DFT results

Crystal  System  Theory  Remark  Et − Ev (0/-1), a-Si3N4 [eV]  Ec − E(0/-1), amorphous Si3N4 [eV]  Et − Ev (0/-1), a-SiO2 [eV]  Ec − E(0/-1), amorphous SiO2 [eV]
near-interfacial O_i defect in a SiO2/Si3N4 stack  host a-Si3N4, depth from interface 2: 1.4 Å, bonded neighbors: 2 Si at q = +2, 2 Si at q = -2  HSE  one site in one model; a metastable level; its depth differs with its charge; this method missed its lab check  2.29  2.16  4.62  2.86